DFT results

According to PBEsol, Ni2Nb4S8Te3Se in P1 (remark: doubtful: it includes the strain energy of another functional's geometry) has a mixing enthalpy with respect to C2/m NiNb₂S₄Se₂ and C2/m NiNb₂S₄Te₂ of 0.078 meV atom⁻¹. At the PBEsol level, NiNb₂S₄TeSe in P1̄ (remark: doubtful: it includes the strain energy of another functional's geometry) shows a mixing enthalpy with respect to C2/m NiNb₂S₄Se₂ and C2/m NiNb₂S₄Te₂ of -1.198 meV atom⁻¹.